Within r2SCAN+rVV10, single Mo atom on S-deficient freestanding monolayer 1T-PtS<sub>2</sub>, one S atom removed from the top surface (as adsorbed, bottom-side approach) (remark: this method missed its lab check) is found to have a height above the sheet's mid-plane of -2.39 Å. Within r2SCAN+rVV10//rev-vdW-DF2, ε-H<sub>2</sub>Ti (remark: not checked against measurements) is found to have a harmonic enthalpy of formation at 298 K (from solid Ti and H2 gas at 1 bar) of -0.539 eV/atom. Within rev-vdW-DF2, the surface reaction CH<sub>3</sub>CHC_ads → CH<sub>2</sub>CHC_ads + H_ads on single-crystal Ru(10-11) (remark: not checked against measurements) is found to have a reaction energy (each species adsorbed separately) of -0.44 eV. the surface reaction CH<sub>3</sub>CH<sub>2</sub>CH<sub>2</sub>CH<sub>3</sub>_ads → CH<sub>3</sub>CH<sub>2</sub>CH<sub>2</sub>CH<sub>2</sub>_ads + H_ads on single-crystal Ni(111) was studied in optB88-vdW//rev-vdW-DF2 (remark: the same calculation in rev-vdW-DF2 missed its lab check), where its activation barrier from the adsorbed reactant equals 0.87 eV and its energy of the transition state relative to the gas-phase reactant equals 0.29 eV. Within r2SCAN meta-GGA, Cu [Fm-3m] (in hydrostatic tension) is found to have a strain energy (at 0.8% mean linear strain) of 3.3 meV/atom, a strain energy (at 2% mean linear strain) of 19.2 meV/atom, a strain energy (at 4% mean linear strain) of 70.6 meV/atom, a strain energy (at 6% mean linear strain) of 146.4 meV/atom, a strain energy (at 8% mean linear strain) of 241.1 meV/atom and a strain energy (at 10% mean linear strain) of 349.9 meV/atom. The ligand transfer F* + AlCl(CH3)2 → Cl* + AlF(CH3)2, which hands Cl to a top Zr atom (originally bonded to 5 F and 3 O) on fluorinated monoclinic ZrO2(-111), with 18.0 F per nm² (1.33 nm² cell) was studied in ωB97M-V//r2SCAN+rVV10 (remark: r2SCAN+rVV10 missed its lab check on barriers; a higher saddle may lie on the way; other bonds change too; the barrier may be largely the molecule's release from another site; the product has a lower form; the starting site has a lower form; the surface is metastable, as it has a lower form), where its overall barrier (largest rise from any state to a later one, desorption included) equals 2.45 eV. Cd-substituted wurtzite ZnO (16.7% cation-site substitution) (zero external stress, random alloy modelled by one Zn<sub>40</sub>Cd<sub>8</sub>O<sub>48</sub> SQS) was studied in HSE06 hybrid DFT (remark: not checked against measurements), where its longitudinal sound speed along c at open circuit equals 6.02 km/s. Within r2SCAN+rVV10, a substrate-free Hf<sub>0.5</sub>Zr<sub>0.5</sub>O<sub>2</sub> film with a thickness of 5 cation layers, cut parallel to the (111) plane of the polar Pca21 crystal (polar axis: c, ordering: alternate Hf/Zr planes, surface substitution: O → 2 F, count on each face: 1 per 45 Å² cell) (remark: not checked against measurements) is found to have a mean bond length in cation layer 1 (counted from the polarization's positive face) of 2.104 Å, a mean bond length in cation layer 2 (counted from the polarization's positive face) of 2.132 Å, a mean bond length in cation layer 3 (counted from the polarization's positive face) of 2.128 Å, a mean bond length in cation layer 4 (counted from the polarization's positive face) of 2.128 Å and a mean bond length in cation layer 5 (counted from the polarization's positive face) of 2.103 Å. the gas-phase reaction Zr(OMe)4(py) → Zr(OMe)4 + pyridine (py: pyridine) was studied in r2SCAN-D4//PBE0-D3(BJ) (remark: not checked against measurements), where its bond dissociation enthalpy at 298 K equals 62.5 kJ/mol. Within r2SCAN+rVV10, C2/m β-Ga<sub>2</sub>O<sub>3</sub> as a free-standing (100) film of 6 cation layers (Miller indices referred to a 12.2 × 3.0 × 5.8 Å cell, 2×1 surface cell, 1 NH<sub>3</sub> adsorbed per 35 Å² cell on each surface) (remark: not checked against measurements) is found to have an effective coordination number in cation layer 1 (counted from the surface, mean of both faces) of 4.7, an effective coordination number in cation layer 2 (counted from the surface, mean of both faces) of 4.9 and an effective coordination number in cation layer 3 (counted from the surface, mean of both faces) of 4.9. MoCp(CO)2(NO) adsorbed on Mo(110) precovered with 11.4 O per nm² (simulation cell of 1.75 nm² in the surface plane) was studied in r2SCAN+rVV10//rev-vdW-DF2 (remark: the same calculation in rev-vdW-DF2 missed its lab check on clean surfaces; the layer rearranges into a higher form than its reference, and a lower one may exist; the layer has a lower arrangement that the search missed), where its adsorption energy (negative if bound) equals -3.58 eV. gaseous SnCl2Br⁻ (singlet, anion of: bromodichlorotin) was studied in ωB97X-D3(BJ), where its Sn-Cl distance (center to ligand) equals 2.448 Å, its Sn-Br distance equals 2.605 Å, its smallest Br-Sn-Cl angle equals 96 degrees, its largest Br-Sn-Cl angle equals 97 degrees and its Cl-Sn-Cl angle equals 96 degrees. Within scalar-relativistic r2SCAN, an isolated pair of neutral Ge and Au atoms (lowest electronic state found, spin-unrestricted) is found to have an expectation value of S² (1.4 Å apart) of 0.76, an expectation value of S² (1.5 Å apart) of 0.76, an expectation value of S² (1.6 Å apart) of 0.76, an expectation value of S² (1.8 Å apart) of 0.76, an expectation value of S² (2 Å apart) of 0.76 and an expectation value of S² (2.2 Å apart) of 0.76. a cerium adatom on silver (111) was studied in transition-state theory on PBEsol with r2SCAN+rVV10's prefactor (remark: the same calculation in r2SCAN+rVV10 missed its lab check on barriers; only a scale, as the barrier is under 3 kT), where its rate per path of hopping in the easiest direction (25 °C) equals 3.4e+11 s⁻¹, its rate per path of hopping in the easiest direction (100 °C) equals 4.1e+11 s⁻¹, its rate per path of hopping in the easiest direction (250 °C) equals 5.1e+11 s⁻¹ and its rate per path of hopping in the easiest direction (400 °C) equals 5.8e+11 s⁻¹. Within r2SCAN+rVV10, the band of the O-H stretch of hydrogen-bonded OH bonded to Si (the higher in wavenumber of 2 such; one mode per cell) at the reacting site after the step Hf-O-H* + SiCl4 → Hf-O-SiCl3* + HCl (earlier: HfCl4 binds at O-H and loses Cl as HCl, then H2O replaces the grafted group's Cl with OH, releasing HCl (three times)) on hydroxylated (101) face of α-cristobalite SiO<sub>2</sub> with 4.9 OH nm⁻² present as single silanols (lateral cell size 1.6 nm²) (remark: such values missed their lab check in r2SCAN+rVV10; the product may have lower forms) is found to have a harmonic wavenumber of 3481 cm-1 and a harmonic wavenumber with D in place of H of 2542 cm-1. Within r2SCAN meta-GGA, a Zn atom (bonded to 4 O; 3.21 Å from the defect) at interstitial H (charge -1; as H on metal; nearest metals Zn at 1.6 Å, Zn at 1.8 Å, In at 2.6 Å, In at 2.8 Å and Zn at 3.2 Å) in amorphous InZnO_x (In/Zn = 1/1) (remark: not checked against measurements; a learned potential made the glass; usually not the lowest form at this charge; includes a lasting rearrangement of the glass; without the cell's charged background, about 0.2 eV higher per unit of positive charge; with the core hole its sign may differ) is found to have an initial-state Zn 1s binding-energy shift (relative to its element's mean in the defect-free film) of 0.04 eV and an initial-state Zn 1s binding-energy shift (relative to the same atom without the defect) of 0.15 eV.